Computed values

## V_O defect in amorphous Ga-Zn oxide, Ga/Zn = 5/1, 174-atom sample no. 7, Fermi level at the conduction band minimum, against ½O2
HSE06 (relaxed in HSE06) results
remark: a learned potential made the glass; not checked against measurements
formation energy of the most favorable site in the +2 charge state: 3.77 eV
formation energy of the most favorable site in the 0 charge state: 2.95 eV

## H_i in a-In-Ga-Zn-O (In:Ga:Zn = 3:1:2), 168-atom sample no. 2, Fermi level at the conduction band minimum, against ½H2
HSE06 (relaxed in HSE06) results
remark: a learned potential made the glass; not checked against measurements; includes a lasting rearrangement of the glass
ΔE_f of OH adjacent to two trapped electrons at its lowest-energy site (q = -1): 0.22 eV